Computed values

compound  symmetry  case  theory  remark  smallest-magnitude principal value of the ¹⁷O hyperfine tensor [MHz]  ¹⁷O principal hyperfine coupling constant (middle by magnitude) [MHz]  largest-magnitude principal value of the ¹⁷O hyperfine tensor [MHz]  core correction A1c to the ¹⁷O Fermi-contact hyperfine coupling [MHz]
alpha-Al2O3  R-3c  Ga on Al's site next to Zr on Al's site, charge 0, spin 1/2, about C1 symmetry, nucleus: O with 3 Al at 1.82 to 1.94 Å and 1 Zr at 2.09 Å, 2.09 Å from the atom with the most spin  HSE06  this charge is never the stable one  5.28  5.62  -10.1  2.62
monoclinic hafnium(IV) oxide  #14  Ba_Hf–V_O, charge -1, spin 1/2, on the O site with 3 Hf at a mean 2.08 Å, about C1 symmetry, nucleus: O with 3 Hf at 2.06 to 2.17 Å, 3.71 Å from the atom with the most spin  HSE06  -  -6.17  -6.50  -10.2  0.54